Formula  Space group  System  Method  Remark  Result
GaAl3PAs3  Cm  -1% biaxial strain in the (010) plane  r²SCAN  -  static εr 10.6
Hf5Hg  P4/mmm  -  HSE06  without LO-TO splitting  maximum zone-center phonon frequency (no LO-TO splitting) 145 cm⁻¹